crystal	method	zero-field splitting D [MHz]	rhombic splitting E [MHz]
NV⁻ in 3C-SiC with cap Ge and side Sn and back Sn at (0, +2, +2)% strain	PBE spin-spin tensor	1672	23.8